{"formula": "an extra Ag atom in amorphous Al3O3N", "case": "mean over cells' lowest sites", "xc": "DD-PBE0 on r2SCAN geometries", "remark": "not checked against measurements; a learned potential made the glass", "charge-state transition level (+1/-1) referenced to the VBM [eV]": 4.34}
{"formula": "sinoite (disilicon dinitride oxide)", "case": "Al(Si)–N(O) center, in its lowest form at each charge", "xc": "HSE06", "remark": "the pair may not be bound; not checked against measurements", "charge-state transition level (-1/-2) referenced to the VBM [eV]": 3.51, "d(ET − EV)/dp, -1/-2 level [meV/GPa]": 2, "∂(E_CBM − ε(-1/-2))/∂P [meV/GPa]": 56}
{"formula": "gallium nitride", "case": "Fe(Ga)–P(N) center, in its lowest form at each charge", "xc": "r2SCAN", "remark": "not checked against measurements", "charge-state transition level (+1/0) referenced to the VBM [eV]": 0.76, "d(ET − EV)/dp, +1/0 level [meV/GPa]": 9, "∂(E_CBM − ε(+1/0))/∂P [meV/GPa]": 26}
{"formula": "hexagonal La2O3", "sg": "P-3m1", "case": "Hf on La's site next to Sr on La's site, in its lowest form at each charge", "xc": "r2SCAN", "remark": "not checked against measurements", "charge-state transition level (-1/-2) referenced to the VBM [eV]": 4.21}
{"formula": "alpha-GeSe", "sg": "Pnma", "case": "Pt on Ge's site", "xc": "DD-RSH-CAM", "remark": "spin-orbit coupling matters here, and is left out; less sure for a partly filled d or f shell", "charge-state transition level (0/-2) referenced to the VBM [eV]": 0.87, "charge-state transition level (0/-2) under the CBM [eV]": 0.43}
{"formula": "zinc oxide", "case": "F(O)–H(i) center, net spin 1 μB at charge +1 and 0 μB at charge 0", "xc": "HISS", "remark": "one charge is never the lowest (negative U); the pair isn't bound at some charges; this method missed its lab check", "charge-state transition level (+1/0) referenced to the VBM [eV]": 1.63, "charge-state transition level (+1/0) under the CBM [eV]": 1.84}
{"formula": "Aurivillius-phase strontium bismuth tantalate", "sg": "#36", "case": "Al(Ta) center", "xc": "r2SCAN with HSE06 band edges", "remark": "the host's gap is unsure; the carriers probably lie mostly on the host's atoms", "charge-state transition level (0/-2) referenced to the VBM [eV]": 1.11, "charge-state transition level (0/-2) under the CBM [eV]": 2.66}
{"formula": "theta-aluminum oxide", "sg": "#12", "case": "Ga(Al)–Va(O) center, in its lowest form at each charge", "xc": "DD-r2SCAN", "remark": "not checked against measurements", "charge-state transition level (0/-1) referenced to the VBM [eV]": 7.65, "d(ET − EV)/dp, 0/-1 level [meV/GPa]": 17, "∂(E_CBM − ε(0/-1))/∂P [meV/GPa]": 29}
{"formula": "ordered ZnSe0.25S0.75", "sg": "#215", "case": "Bi(Zn) center, an ordered alloy", "xc": "r2SCAN with HSE06 band edges + a polaron self-interaction correction", "remark": "spin-orbit coupling matters here, and is left out; the host's gap may be too narrow", "charge-state transition level (+1/0) referenced to the VBM [eV]": 2.08, "charge-state transition level (+1/0) under the CBM [eV]": 0.95}
{"formula": "C-type scandia", "case": "N(O)–Zr(Sc) center, in its lowest form at each charge", "xc": "DD-r2SCAN", "remark": "not checked against measurements", "charge-state transition level (+1/0) referenced to the VBM [eV]": 2.27, "d(ET − EV)/dp, +1/0 level [meV/GPa]": -4, "∂(E_CBM − ε(+1/0))/∂P [meV/GPa]": 12}
{"formula": "HfZrO4", "sg": "P21", "case": "Br on O's site, an ordered alloy, on the 2a site with 2 Zr + 1 Hf + 1 O neighbours at a mean 2.21 Å", "xc": "HSE06", "remark": "the carriers may be the host's own; the host's gap may be too narrow; this method missed its lab check", "charge-state transition level (+1/0) referenced to the VBM [eV]": 5.00, "charge-state transition level (+1/0) under the CBM [eV]": 0.74}
{"formula": "ferroelectric LiTaO3", "sg": "R3c", "case": "Rh on Li's site", "xc": "r2SCAN with HSE06 band edges", "remark": "less sure for a partly filled d or f shell; the host's gap is unsure", "charge-state transition level (0/-2) referenced to the VBM [eV]": 4.42, "charge-state transition level (0/-2) under the CBM [eV]": 1.02}
{"formula": "bixbyite dysprosia", "case": "vanadium atom occupying a Dy lattice site, on the 24d site with 6 O neighbours at a mean 2.28 Å", "xc": "DD-RSH-CAM", "remark": "less sure for a partly filled d or f shell; the host's gap may be too wide; this method missed its lab check", "charge-state transition level (+2/+1) referenced to the VBM [eV]": 2.12, "charge-state transition level (+2/+1) under the CBM [eV]": 4.60, "charge-state transition level (+1/0) referenced to the VBM [eV]": 3.02, "charge-state transition level (+1/0) under the CBM [eV]": 3.70, "charge-state transition level (0/-1) referenced to the VBM [eV]": 5.34, "charge-state transition level (0/-1) under the CBM [eV]": 1.38}
{"formula": "cubic BAs", "sg": "F-43m", "case": "interstitial H, net spin 0 μB at charge +1 and 1 μB at charge 0", "xc": "HSE06", "charge-state transition level (+1/0) referenced to the VBM [eV]": 0.64, "charge-state transition level (+1/0) under the CBM [eV]": 1.19}
{"formula": "cubic diamond (carbon)", "case": "B(C)–O(C) center, in its lowest form at each charge", "xc": "HSE06", "remark": "the spin is unsure", "charge-state transition level (0/-1) referenced to the VBM [eV]": 3.57, "d(ET − EV)/dp, 0/-1 level [meV/GPa]": 11, "∂(E_CBM − ε(0/-1))/∂P [meV/GPa]": -6}
{"formula": "tetragonal germania", "case": "Ni(Ge) center, net spin 0 μB at charge 0 and 1 μB at charge -1", "xc": "HSE06", "charge-state transition level (0/-1) referenced to the VBM [eV]": 1.16, "charge-state transition level (0/-1) under the CBM [eV]": 2.61}